{"compound": "monoclinic Mo2InLiO8", "space_group": "C2/c", "method": "r²SCAN+U, scaled to measurement", "Mn⁴⁺ R-line energy (r²SCAN+U) [eV]": 1.79}
{"compound": "orthorhombic Ta2Hf2Pb4O13", "space_group": "Imm2", "system": "ion: Mn4+", "method": "r²SCAN+U, scaled to measurement", "Mn⁴⁺ R-line energy (r²SCAN+U) [eV]": 1.79}